Calculated properties

VInMg$_2$O$_6$ (R3, no. 146) by r²SCAN -> 5s-projected electron count per In site in the occupied bands 0.5, occupied In 5s band center relative to the valence band maximum -4.96 eV, 5p-projected electron count per In site in the occupied bands 0.7, occupied In 5p band center relative to the valence band maximum -3.41 eV, 3d-projected electron count per V site in the occupied bands 2.8, occupied V 3d band center relative to the valence band maximum -3.63 eV
Al$_3$PtPd$_2$Hf$_3$ (P$\bar{6}$, no. 174) by r²SCAN -> 3p-projected electron count per Al site in the occupied bands 2.4, occupied Al 3p band center relative to the Fermi level -3.09 eV